Calculated properties

At the r2SCAN+rVV10 level, Ba2MnAu3Sb4 (P-4m2) shows a Mn spin moment magnitude (with SOC) of 4.19 Bohr magnetons.